crystal & symmetry & case & method & remark & calculated E_gap [eV] \\
\hline
Ru₃Zn & P6̄m2, no. 187 & +2% (101̄0) biaxial strain & HISS & - & 0.00 \\
AgCd₂GaTe₄ & I4̄2m, no. 121 & - & HSE06 hybrid DFT & - & 1.35 \\
BaAu₂Sn₂ & P2₁/m, no. 11 & - & HSE06 hybrid DFT & - & 0.00 \\
ReAlGe & P4/nmm, no. 129 & same cell size and shape as ReAlSi & DFT-LDA & doubtful: the gap is so narrow that the bands may be crossed or inverted & 0.12 \\
AgHS & Aem2, no. 39 & -1.5% (100) biaxial strain & SCAN & - & 2.24 \\
NaFeS₃ & R3̄, no. 148 & - & vdW-DF3-opt1 & - & 0.00 \\
SnSi4C & Cm & - & EV93 & doubtful: the gap is so narrow that the bands may be crossed or inverted & 0.10 \\
ordered Ge₀.₅Si₀.₅C & P6̄m2, no. 187 & - & r²SCAN+D3(BJ) & - & 1.78 \\
Lu₂Pd₂Si & Immm, no. 71 & - & SG4 & - & 0.00 \\
Ba2ZrTiSe6 & Fm-3m & - & TM & - & 0.00 \\
RbTlPdF₃Br & Pm, no. 6 & -2% (001) biaxial strain & HSE06 hybrid DFT & - & 2.83 \\
Sc3InN4 & Pmmm & -2.4% biaxial strain in the (010) plane & HSE12 & - & 2.19 \\